Crystal & Symmetry & System & Method & Remark & Result \\
\hline
NiSmZn$_2$(010) surface & Cmcm, No. 63 & - & r2SCAN & on (010), N next to Sm, H to Ni and Sm & E$_a$(NH$_3$* dissociation, r2SCAN) 0.95 eV; r2SCAN NH$_3$(g) dissociative chemisorption barrier 0.04 eV; r²SCAN co-adsorption energy of adjacent NH$_3$ fragments -1.68 eV; E$_{TS}$(NH$_3$ dissociation, r²SCAN) 0.038 eV \\
Hg$_3$MgTe$_4$ & P$\bar{4}$3m, No. 215 & - & r2SCAN+rVV10 & - & E$_f$ -0.36 eV per atom \\
AgCdCuSiTe$_4$ & I$\bar{4}$, No. 82 & - & r2SCAN & - & calculated band gap 0.92 eV \\
La5Ir2 & C2/c & - & r2SCAN & the magnetic order is undecided & maximum local moment m$_{max}$ 0.04 Bohr magnetons; magnetisation μ$_{0M}$ 0.02 T; unsigned degree of spin polarisation at E$_F$ 6 %; energy of the lowest non-ferromagnetic order relative to the ferromagnetic state 3 meV per magnetic atom \\
AlAs$_8$In$_7$ & F$\bar{4}$3m, No. 216 & - & r2SCAN & - & calculated density 5.35 g/cc; signed distance to the hull of all other phases (positive above) 10 meV atom⁻¹; crystal binding energy relative to isolated atoms 3.12 eV per atom \\
InLa$_2$Tl(001) surface & P4/mmm, No. 123 & - & r2SCAN & - & surface energy γ 1.01 J m-2 \\
Ca$_{23}$CuHf$_4$O$_{32}$(110) surface & Cm, No. 8 & - & r2SCAN & may be polar & surface energy γ 0.80 J m-2 \\
B$_2$NiW$_2$ & Immm, No. 71 & - & r2SCAN & - & shear modulus 210 GPa; E 525 GPa \\
BNb$_2$Sn(0001) surface & P6$_3$/mmc, No. 194 & - & r2SCAN & - & surface energy γ 1.85 J m-2 \\
Al$_2$Ba$_2$Mg$_{15}$ & C2/m, No. 12 & - & HSE06 & - & calculated band gap 0.00 eV \\
Si$_3$Y & I4/mmm, No. 139 & Cl at an interstitial site & r2SCAN & with the framework broken & binding energy of a single interstitial Cl atom -0.15 eV \\
diindium pentatelluride & C2/m, No. 12 & - & r2SCAN+rVV10 & - & shear modulus 13 GPa; E 31 GPa \\
Ag$_4$Te$_4$Tl$_5$ & I4/m, No. 87 & - & r2SCAN & - & E$_f$ -0.23 eV per atom \\
Cu$_2$Mg$_2$Sr & C2/m, No. 12 & - & r2SCAN & - & bulk elastic modulus 40 GPa \\
Hf$_{12}$N$_7$Zr & R$\bar{3}$, No. 148 & - & r2SCAN & - & surface energy of the most stable facet and termination in the N-rich limit 1.71 J m-2; electron work function for the energetically most favorable surface orientation and termination in the nitrogen-rich limit 3.38 eV \\
Ca$_{16}$O$_{48}$Sn$_{15}$Ti & P$\bar{1}$, No. 2 & - & r2SCANh & - & calculated density 5.51 g/cc; signed distance to the hull of all other phases (positive above) 2 meV atom⁻¹ \\
Hg3Cd8HfSe12 & P1 & - & HSE06 & - & calculated band gap 0.99 eV \\
Zn3WN4 & Pmn21 & Ti on W's site & r2SCAN, against HSE06's band edges & - & donor CTL below the CB minimum 2.86 eV; acceptor level position above E$_v$ 0.98 eV; distance of the deepest charge transition level from the closer band edge 0.98 eV \\
Ca2Fe2N3 & C2/m & - & r2SCAN & - & calculated density 4.21 g/cc; signed distance to the hull of all other phases (positive above) 6 meV atom⁻¹; crystal binding energy relative to isolated atoms 4.71 eV per atom \\
F$_4$InLi & Pbcn, No. 60 & - & HSE06 & - & calculated band gap 6.64 eV \\
MnCo8 & I4/mmm & - & r2SCAN & - & mean E$_{vac}$ for a set of vacancies 1.80 eV \\
Ba$_3$Bi$_2$O & Pbam, No. 55 & - & r2SCAN+rVV10 & - & volume 35.0 Å³/atom \\
RuSe$_{32}$Te$_7$ & P1, No. 1 & - & r2SCAN+rVV10 & - & calculated density 4.76 g/cc; signed distance to the hull of all other phases (positive above) 136 meV atom⁻¹; crystal binding energy relative to isolated atoms 2.66 eV per atom \\
Al$_2$Au$_2$Sn & P6$_3$/mmc, No. 194 & neutral Al vacancy, Al-rich & r2SCAN & - & energy of formation 1.18 eV \\